Si–C bond cleavage by aqueous F⁻ in the low-k organosilicate cluster model Si(OH)3-CH3, microsolvated by 4 extra waters, 1 mol/L etchant, associative route / r2SCAN-D4/SMD//B3LYP-D4 (remark: this method missed its lab check) / free energy of the pre-reaction complex with respect to the isolated reactants at 25 °C 3.1 kJ mol⁻¹ / Gibbs free energy of the first transition state (Si-F bond formation) relative to the separated reactants at 25 °C 51.3 kJ mol⁻¹ / ΔG(INT) vs. separated reactants (adduct, 25 °C) 37.7 kJ mol⁻¹ / relative free energy of TS2 at 25 °C (Si-C cleavage and H transfer, separated reactants taken as zero) 144.1 kJ mol⁻¹ / ΔG_PC relative to isolated reactants (T = 25 °C) -80.0 kJ mol⁻¹